Calculations on Co on Ba's site in rhombohedral BaTiO3 (space group R3m) with r2SCAN (remark: this charge state isn't settled) yield a Bader charge of the Co atom in charge state +2 of 1.60 e, a Bader charge of the Co atom in charge state +1 of 1.58 e, a Bader charge of the Co atom in charge state 0 of 1.30 e and a Bader charge of the Co atom in charge state -1 of 0.95 e.